crystal	symmetry	method	result
Na2TiGeO5	P4/nmm	r2SCAN meta-GGA	titanium 3d occupation number per atom 2.0; centre of gravity of the occupied Ti 3d states with respect to the top of the valence band -2.73 eV; germanium 4s occupation number per atom 0.5; centre of gravity of the occupied Ge 4s states with respect to the top of the valence band -6.84 eV; germanium 4p occupation number per atom 1.0; centre of gravity of the occupied Ge 4p states with respect to the top of the valence band -4.00 eV
SrPd9Al2	No. 141	r2SCAN meta-GGA	DOS at the Fermi level 0.38 per eV per atom
SrMnSi2O6	No. 15	r²SCAN+U	density-of-states mass of conduction electrons 0.42 m_0; effective density of states in the conduction band at room temperature 6.9e+18 per cm³; ΔE to next CB (same spin) 1.22 eV; hole effective mass 7.8 m_0; hole DOS effective mass 20 m_0; N_v at room temperature 2.2e+21 per cm³
Ta5Mn4Rh	No. 123	r2SCAN meta-GGA	local magnetic moment on Rh 0.44 Bohr magnetons
La2PaPuN6	No. 14	HSE06 hybrid DFT	calculated minimum direct band gap 1.92 eV
Hf2Se3	No. 11	HSE06 hybrid DFT	calculated band gap including spin-orbit coupling 0.00 eV
Ca6Sb3O2	No. 139	r²SCAN+rVV10	product of resistivity and electron mean free path along the least favourable axis 68.2 ×10⁻¹⁶ Ω m²
beta-K2SO4-type cesium selenate	No. 62	r2SCAN meta-GGA	first-neighbor distance r(Se–O) 1.65 angstrom; first-neighbor distance r(Cs–O) 3.06 angstrom
Al5Si	Cm	r2SCAN meta-GGA	product of resistivity and electron mean free path along the least favourable axis 6.39 ×10⁻¹⁶ Ω m²
Ca5FePb3	P63/mcm	r2SCAN meta-GGA	magnetization M 0.00 μB/atom
CaS2O6	R3	r²SCAN+rVV10	elastic stiffness constant C11 39.9 GPa; elastic stiffness constant C12 20.1 GPa; elastic stiffness constant C13 -1.6 GPa; elastic stiffness constant C33 20.8 GPa; elastic stiffness constant C44 2.2 GPa; elastic stiffness constant C14 -1.5 GPa
CsVOBr4	No. 5	r²SCAN+rVV10	electron effective mass along the c axis 1.7 m_0; electron effective mass along the b axis 9.8 m_0